Computed values

According to r²SCAN+rVV10, a free-standing (211) slab of antipolar orthorhombic (Pbca) HfO$_{2}$ with 3 cation layers (indices based on a 10.0 × 5.2 × 5.0 Å unit cell, bare surfaces) (remark: the same calculation in HSE06 missed its lab check; the k-mesh can miss a band edge) has an IP (bulk VBM, average of both sides) of 7.60 eV. According to HSE06 on r²SCAN+rVV10 geometries, an isolated slab with 3 metal-atom layers built from bulk ferroelectric Pca21 Hf$_{0.5}$Zr$_{0.5}$O$_{2}$ in the (001) orientation (polarization along the c axis, alternating Hf/Zr layers, OH⁻ added to the positive side and H⁺ to the negative side, 1 of each per 26 Å² surface cell) (remark: this method missed its lab check; sensitive to the arrangement of H; the k-mesh can miss a band edge) has an IE from the bulk valence band edge (P⁺ face) of 7.67 eV and a bulk-referenced IP on the negative side of the polarization of 7.97 eV. According to one-shot HSE06 on r²SCAN+rVV10 orbitals and geometries, an isolated slab with 5 metal-atom layers built from bulk P21/c ZrO$_{2}$ in the (101) orientation (zero adsorbate coverage) (remark: this method missed its lab check; the k-mesh can miss a band edge) has an IP (bulk VBM, average of both sides) of 7.20 eV.